Calculated properties

wurtzite GaN in P63mc, Cu on Ga's site, charge -2
functional: r2SCAN
remark: such values missed their lab check
N 1s E_B(defective) − E_B(pristine) in the initial-state picture for an atom 2.0 Å from the defect centre: -1.49 eV
initial-state contribution to the N 1s XPS binding-energy shift from the pristine crystal, averaged over 3 atoms 2.1 Å from the defect centre: -1.56 eV

wurtzite AlN in P6_3mc, Ga incorporated on the Al sublattice paired with Si incorporated on the Al sublattice, defect charge of +1
functional: r2SCAN
remark: such values missed their lab check
N 1s E_B(defective) − E_B(pristine) in the initial-state picture for an atom 1.1 Å from the defect centre: 1.38 eV
initial-state ΔE_B(N 1s), defective minus perfect crystal, for a single atom 2.4 Å from the defect centre (lower signed value of 2 site types there): 1.21 eV
initial-state chemical shift of the nitrogen 1s binding energy, referenced to the perfect lattice, for the atom with the higher value of 2 distinct kinds lying 2.4 Å from the centre of the defect: 1.27 eV
initial-state contribution to the N 1s XPS binding-energy shift from the pristine crystal, averaged over 2 atoms 2.5 Å from the defect centre: 0.65 eV
N 1s E_B(defective) − E_B(pristine) in the initial-state picture for an atom 3.2 Å from the defect centre: 1.23 eV
N 1s E_B(defective) − E_B(pristine) in the initial-state picture for an atom 3.3 Å from the defect centre: 0.63 eV

h-BN, Si incorporated on the B sublattice paired with a H interstitial defect, using measured cell parameters, net charge 0
functional: r2SCAN
remark: such values missed their lab check
initial-state contribution to the N 1s XPS binding-energy shift from the pristine crystal, averaged over 3 atoms 2.0 Å from the defect centre: -0.39 eV
N 1s E_B(defective) − E_B(pristine) in the initial-state picture for an atom 2.8 Å from the defect centre: -0.10 eV
initial-state contribution to the N 1s XPS binding-energy shift from the pristine crystal, averaged over 3 atoms 3.1 Å from the defect centre: 0.18 eV